Simulation summary

orthorhombic LaO(O2) (Cmcm) was studied in PBEsol, on the structure from r2SCAN, of the electrons alone, at long wavelengths, where its birefringence equals 1.150 and its refractive index equals 2.921.
Within r2SCAN, of the electrons alone, at long wavelengths, monoclinic Na3GaS3 (P2_1/c) is found to have a birefringence of 0.035 and a refractive index of 1.914.
orthorhombic HgZn2S3 (Fdd2) was studied in r2SCANh, of the electrons alone, at long wavelengths, where its birefringence equals 0.021 and its refractive index equals 2.444.
Within r2SCAN, of the electrons alone, at long wavelengths, tetragonal Sr4Ti3O10 (I4/mmm) is found to have a birefringence of 0.038 and a refractive index of 2.256.
LaYO2(O2) (P21/m) was studied in r2SCAN0, of the electrons alone, at long wavelengths, where its birefringence equals 0.053 and its refractive index equals 1.764.
InAl2As3 (P3m1) was studied in r2SCANh, of the electrons alone, at long wavelengths, where its birefringence equals 0.017 and its refractive index equals 2.963.
Y4Al2O9 (P21/c) was studied in r2SCAN0, of the electrons alone, at long wavelengths, where its birefringence equals 0.027 and its refractive index equals 1.779. As measured, Y4Al2O9 (phase not stated) has a refractive index of 1.76 (sputtered film, middle of transparent range).
stannite CuZn2GaS4 was studied in r2SCANh, of the electrons alone, at long wavelengths, where its birefringence equals 0.018 and its refractive index equals 2.412.
SrLaMnNbO6 (Pc) was studied in HSE06, on the structure from r2SCAN, of the electrons alone, at long wavelengths, where its birefringence equals 0.024 and its refractive index equals 2.110.
hexagonal K3ScSi2O7 (P6_3/mmc) was studied in PBE0, of the electrons alone, at long wavelengths, where its birefringence equals 0.017 and its refractive index equals 1.628.
Within r2SCAN, of the electrons alone, at long wavelengths, orthorhombic strontium zincate (Pnma) is found to have a birefringence of 0.047 and a refractive index of 1.971.
monoclinic Ag2HgSiSeS3 (Cm) was studied in r2SCANh, of the electrons alone, at long wavelengths, where its birefringence equals 0.142 and its refractive index equals 2.562.
stannite Cu2BeSnS4 was studied in r2SCAN, of the electrons alone, at long wavelengths, where its birefringence equals 0.026 and its refractive index equals 2.975.
monoclinic SrMnGe2O6 (C2/c) was studied in HSE06, on the structure from r2SCAN+U, of the electrons alone, at long wavelengths, where its birefringence equals 0.040 and its refractive index equals 1.811.
Within PBEsol+U, on the structure from r2SCAN+U, of the electrons alone, at long wavelengths, Li4FeSbO6 (C2) is found to have a birefringence of 0.229 and a refractive index of 2.036.
Within r2SCAN, of the electrons alone, at long wavelengths, rhombohedral Sb2TeS2 (R3m) is found to have a birefringence of 1.392 and a refractive index of 4.537.
orthorhombic gadolinium disilicate (Pnma) was studied in HSE06, on the structure from r2SCAN, of the electrons alone, at long wavelengths, where its birefringence equals 0.015 and its refractive index equals 1.752.
Within HSE06, on the structure from r2SCAN+U, of the electrons alone, at long wavelengths, trirutile-type nickel tantalate is found to have a birefringence of 0.100 and a refractive index of 2.194.
Within HSE06, on the structure from r2SCAN+U, of the electrons alone, at long wavelengths, triclinic CaLaFeSbO6 (P1) is found to have a birefringence of 0.018 and a refractive index of 2.004.
alumotantite (aluminum orthotantalate) was studied in r2SCAN, of the electrons alone, at long wavelengths, where its birefringence equals 0.115 and its refractive index equals 2.120.
Within r2SCAN, of the electrons alone, at long wavelengths, Na3PO4 (Pmn21) is found to have a birefringence of 0.004 and a refractive index of 1.473. Experimentally, Na3PO4 (P-421c) has a refractive index of 1.508 (at 589 nm, greatest principal value).
Within HSE06, of the electrons alone, at long wavelengths, monoclinic DyTiO3Cl (C2/m) is found to have a birefringence of 0.098 and a refractive index of 2.000.
tetragonal AgZn2GaSe4 (I-42m) was studied in r2SCANh, of the electrons alone, at long wavelengths, where its birefringence equals 0.010 and its refractive index equals 2.560.
orthorhombic Cd3MnTe4 (Pmm2) was studied in PBEsol+U, on the structure from r2SCAN, of the electrons alone, at long wavelengths, where its birefringence equals 0.016 and its refractive index equals 2.874.
chalcopyrite GaAlAs2 (I-42d) was studied in r2SCAN, of the electrons alone, at long wavelengths, where its birefringence equals 0.001 and its refractive index equals 3.096.
Within r2SCAN0, of the electrons alone, at long wavelengths, monoclinic Ba2ZnO3 (C2/c) is found to have a birefringence of 0.037 and a refractive index of 1.905.
trigonal sodium hexahydroxogermanate(IV) (P-3) was studied in r2SCAN, of the electrons alone, at long wavelengths, where its birefringence equals 0.070 and its refractive index equals 1.571.
Bi2TeO6 (P21/c) was studied in r2SCANh, of the electrons alone, at long wavelengths, where its birefringence equals 0.087 and its refractive index equals 2.267.
Within r2SCAN, of the electrons alone, at long wavelengths, orthorhombic strontium indium oxide (Pnma) is found to have a birefringence of 0.047 and a refractive index of 2.042.
Within r2SCANh, of the electrons alone, at long wavelengths, BeCdGe2P4 (I-4) is found to have a birefringence of 0.051 and a refractive index of 3.109.
Within r2SCAN, of the electrons alone, at long wavelengths, InTeS (P21/c) is found to have a birefringence of 0.487 and a refractive index of 3.318.
Within r2SCAN0, of the electrons alone, at long wavelengths, CsAlO2 (Fd-3m) is found to have a birefringence of 0.000 and a refractive index of 1.709.